Calculated properties

At the DFT-LDA level, a (110)-oriented HgCu₂GeSe₂Te₂ surface in Fmm2, #42 (8.9 Å film) shows a density of states within about 0.2 eV of the Fermi energy of 0.381 states/eV per atom.